Simulation summary

Calculations on AgBiSF2 (space group Cmcm) with DFT-LDA (remark: doubtful: it relaxed to a cell whose proportions differ from the given one's by over 8%) yield a V/N of 18 Å³/atom.

With GGA-PBEsol, we obtain for Ti3CuAl2 (space group P3m1) a V/N of 16 Å³/atom.

Calculations on CsRbBr2F2 (space group I4mm) with GGA-PBEsol yield a V/N of 28 Å³/atom.

With GGA-PBEsol, we obtain for LaYGaIn (space group F-43m) a V/N of 26 Å³/atom.